Computed values

Compound, Symmetry, Case, Functional, Remark, ²⁹Si Fermi contact term [MHz], Anisotropic ²⁹Si hyperfine constant b (A∥ = a + 2b) [MHz]
4H-SiC, -, "vanadium incorporated on the Si sublattice paired with an interstitial F atom, 4H polytype, charge -2, spin 1, on the hexagonal site of Si, about Cs symmetry, nucleus: Si with 4 C at 1.81 to 1.91 Å, 3.1 Å from the atom with the most spin, mean of 2 alike", HSE06, the isotropic part lacks core polarization, -10.1, -0.70
Si, -, "nearest-neighbor Pt_Si–Na_i pair, charge 0, spin 1/2, about C1 symmetry, nucleus: Si with 3 Si at 2.28 to 2.50 Å, 1 Pt at 2.37 Å and 1 Na at 2.56 Å, 2.37 Å from the atom with the most spin", PBEsol on HSE06 geometries, the ground state is unsure; the isotropic part lacks core polarization, -19.9, -4.01
β-Si3N4, P63/m, "Re on Si's site, charge 0, spin 1/2, about Cs symmetry, nucleus: Si with 4 N at 1.69 to 1.74 Å, 3.03 Å from the atom with the most spin, mean of 2 alike", DD-PBE0 on HSE06 geometries, the isotropic part lacks core polarization, 3.85, -0.66
alpha-quartz SiO2, -, "nearest-neighbor Zr_Si–Zr_Si pair, charge +1, spin 1/2, about C1 symmetry, nucleus: Si with 4 O at 1.61 Å, 4.24 Å from the atom with the most spin", DD-PBE0 on HSE06 geometries, the isotropic part lacks core polarization, -0.69, -0.23